Calculated properties

At the r2SCAN meta-GGA level, tetragonal AuGa₂IrSr [P4/nmm] shows a density of states at the Fermi energy including spin-orbit interaction of 0.47 per eV per atom.
According to r²SCAN+rVV10, trigonal AsCe₂I₂ [P3̄m1] has a density of states at the Fermi energy including spin-orbit interaction of 0.43 per eV per atom.
According to r²SCAN+rVV10, RbCuCrTe2Se [P21/m] has a density of states at the Fermi energy including spin-orbit interaction of 0.31 per eV per atom.
At the r2SCAN meta-GGA level, tetragonal Au₅MnZn₄ [P4/mmm] shows a density of states at the Fermi energy including spin-orbit interaction of 0.28 per eV per atom.
At the r2SCAN meta-GGA level, monoclinic AsBiCo [P2₁/c] shows a density of states at the Fermi energy including spin-orbit interaction of 0.09 per eV per atom.
According to r2SCAN meta-GGA, Ca2Pd4InSn3 [P-4m2] has a density of states at the Fermi energy including spin-orbit interaction of 0.50 per eV per atom.
According to r²SCAN+rVV10, hexagonal AlCa₆Sb₂ [P6̄2m] has a density of states at the Fermi energy including spin-orbit interaction of 0.34 per eV per atom.
According to r2SCAN meta-GGA, tetragonal Ni₂SbSc₅ [I4/mcm] has a density of states at the Fermi energy including spin-orbit interaction of 0.82 per eV per atom.